crystal & system & method & remark & closest Nb–O contact around 6-coordinate Nb [Å] & max d(Nb-O) for CN(Nb) = 6 [Å] & closest Nb–I contact around 6-coordinate Nb [Å] & max d(Nb-I) for CN(Nb) = 6 [Å] \\
\hline
NbOI$_{2}$ monolayer (NbOI$_{2}$ structure type) & biaxial strain: +4%, starting geometry for relaxation: polar & r²SCAN+rVV10 & not checked against measurements & 1.78 & 2.27 & 2.78 & 2.93 \\